RPBE//r2SCAN+rVV10 gives the etch step (*Ge)(*Si)(*SiF)SiF + HF(g) → (*Si)(*SiF)SiF2 + *GeH (HF breaking the Si-Ge back bond; Ge in place of one of the site's Si neighbours) on silicon (100) surface in the 2×1 reconstruction with one fluorine atom at each end of every dimer (1.18 nm² cell) (remark: not checked against measurements) an E_ads of the reactant (negative if bound) of 0.00 eV and a reaction energy from separated reactants to product of -0.10 eV.
rev-vdW-DF2//r2SCAN+rVV10 gives the etch step (*CH2)2(*O)SiF + CH3F(g) → (*CH2)(*O)SiF2 + *CH2(CH3) (CH3F breaking the Si-C back bond; CH2 in place of two of the site's O neighbours) on SiO2(101) (α-cristobalite) with a surface hydroxyl density of 4.9 nm⁻² in the form of single silanols (1.63 nm² cell) (remark: not checked against measurements) a reactant adsorption energy before reaction (negative means binding) of -0.40 eV, a reaction energy from the separated reactants to the product of 1.37 eV and an E_rxn at the lowest-energy site found, separated reactants → product of -1.12 eV.